Simulation summary

MgTa$_{6}$C$_{3}$S$_{6}$ (space group C2/m) by r²SCAN → absorptive part of the interband relative permittivity at 3 eV 10, absorptive part of the interband relative permittivity at 5 eV 11
Ca2AlTaO6 (space group C2/m) by r²SCAN → atomic volume 11 Å3/atom
Cs$_{3}$SrPb$_{2}$Cl$_{9}$ (space group P$\bar{3}$m1) by r²SCAN+rVV10 → ΔE$_{f}$ -2.1 eV atom⁻¹
AgIn$_{3}$P$_{2}$Te$_{2}$ (space group P$\bar{4}$m2) by r²SCAN+rVV10 shifted to the HSE06 gap → ordinary index n$_{o}$ at 589 nm (E ⊥ c) 3.04, index of refraction for c-polarized light (589 nm) 3.50
HfBe (space group Cmcm) by r²SCAN → free-carrier plasma frequency 4.62 eV, root-mean-square Fermi velocity 3.90 ×10⁵ m/s, ρλ 9.91 ×10⁻¹⁶ Ω m², lowest free-carrier plasma energy 3.54 eV, maximum Drude plasma frequency 5.57 eV, ρ × λ (best axis) 7.21 ×10⁻¹⁶ Ω m²
MgPt$_{6}$Ga$_{8}$ (space group R$\bar{3}$) by r²SCAN → bare Drude plasma energy 5.08 eV, smallest principal Drude plasma energy ħω_p 4.37 eV, energy of the lowest-lying plasmon 13.97 eV, solar energy absorption of an opaque layer 42 %, light transmittance τ$_{v}$ of a 10 nm layer 26 %, hyperbolic window width 0.00 eV
InSb$_{4}$Te$_{7}$ (space group P$\bar{3}$m1) by r²SCAN+rVV10 → CIE 1976 lightness 86, a* coordinate in CIELAB color space -1, CIELAB b* -4, colour coordinate C* (CIELAB) 4
Na$_{2}$CdNiF$_{6}$ (space group P2$_{1}$/c) by r²SCAN+U → Θ$_{CW}$ -3.9 K
CaAu2In (space group P63/mmc) by r²SCAN → Fermi-level DOS including spin-orbit effects 0.38 per eV per atom
Cs$_{3}$TlCe$_{2}$Se$_{6}$ (space group C2/m) by r²SCAN+rVV10 → ΔE$_{f}$ -1.6 eV atom⁻¹
LaMg2Zn2In2 (space group R-3m) by r²SCAN → CIE 1976 lightness 81, a* coordinate in CIELAB color space 0.00, CIELAB b* 3, colour coordinate C* (CIELAB) 3
Ba$_{3}$Zr$_{2}$S$_{7}$ (space group P4$_{2}$/mnm) by r²SCAN+rVV10 → shortest Zr–S bond length 2.51 Å, shortest Ba–S bond length 3.09 Å